Crystal & Symmetry & System & Method & Remark & Result \\
\hline
AlCu₂InTe₄ & #82 & (101)-oriented surface, terminated by Te over In, from the bulk band edges & r2SCAN+rVV10 & - & ionization energy 4.91 eV \\
AlMgPd₄Sc₂ & #123 & (001)-oriented surface, terminated by 2 Pd over ScAl and, on the other side, terminated by ScMg over 2 Pd & r2SCAN meta-GGA & - & mean surface energy 1.66 J/m²; mean tensile surface stress averaged over directions 1.7 N/m \\
zavaritskite (BiFO) & - & (001)-oriented surface, terminated by F over Bi & r2SCAN meta-GGA & - & outer atoms move out from slab middle (F) -0.02 Å \\
H₃NNaO₃P & #173 & C_{N} defect & HSE06 hybrid DFT & - & transition level above valence band (+1/-1) 1.86 eV; transition level below conduction band (+1/-1) 5.20 eV \\
beta-BiKSe₂ & - & (101̄1)-oriented surface, terminated by half a layer of K over Se, from the bulk band edges & HSE06 hybrid DFT & - & ionization energy 4.66 eV \\
AsO₅V & #62 & - & r2SCAN meta-GGA & - & formation energy -1.86 eV/atom \\
C₂GaTa₃ & #194 & (0001)-oriented surface, terminated by Ta over C & r2SCAN meta-GGA & - & work function 4.99 eV \\
monoclinic HfO₂ & - & Ca_{Hf}-Ti_{Hf} associate & r2SCAN meta-GGA & - & binding energy (positive if they attract) (Ca_Hf(-2) + Ti_Hf(0) → Ca_Hf–Ti_Hf(-2)) 0.30 eV; binding energy (positive if they attract) (Ca_Hf(-2) + Ti_Hf(-1) → Ca_Hf–Ti_Hf(-3)) -0.29 eV \\
layered perovskite BaIn₂La₂O₇ & - & (001)-oriented surface, terminated by O over 2 In, from the bulk band edges & HSE06 hybrid DFT & - & electron affinity 1.68 eV \\
GaInO₄Zn & #10 & Sn_{Ga}-V_{Ga} associate, an ordered alloy & HSE06 hybrid DFT & the host may rearrange around Sn_Ga–v_Ga(+1) & net spin moment (charge +1) 1 μB \\
wurtzite AlN & P63mc & Be on Al's site next to a vacancy of Al & HSE06 hybrid DFT & Be_Al–v_Al can rearrange into a lower defect; v_Al can rearrange into a lower defect & binding energy (positive if they attract) (Fermi level at mid-gap) -0.47 eV; binding energy (positive if they attract) (between neutral defects) 0.70 eV \\
InO₆Y₃ & #148 & V_{Y} defect & r2SCAN with HSE06 band edges & - & unpaired electrons (charge +2) 1; unpaired electrons (charge +1) 0.00; unpaired electrons (charge 0) 1; unpaired electrons (charge -1) 0.00; unpaired electrons (charge -2) 1; unpaired electrons (charge -3) 0.00 \\
Ba₃Mn₂O₉Pt & #166 & (101̄1)-oriented surface, terminated by half a layer of BaO over Ba & r2SCAN+U & - & filled surface states above valence top 0.18 eV; empty surface states below conduction bottom 0.65 eV; tensile surface stress averaged over directions 0.7 N/m \\
Ga₄MgMnSe₈ & #81 & (102)-oriented surface, terminated by MnGa₂Se₃ over Se and, on the other side, terminated by Se over MgGa₂Se₃ & r2SCAN+rVV10 & - & mean surface energy 0.66 J/m²; filled surface states above valence top 0.58 eV; mean tensile surface stress averaged over directions 0.1 N/m \\
FeB-type LaSi & #62 & (100)-oriented surface, terminated by La over Si & r2SCAN meta-GGA & - & tensile surface stress averaged over directions 1.5 N/m \\
AgAlSSe & #9 & (110)-oriented surface, terminated by Se over Al, from the bulk band edges & r2SCAN meta-GGA & - & ionization energy 6.20 eV \\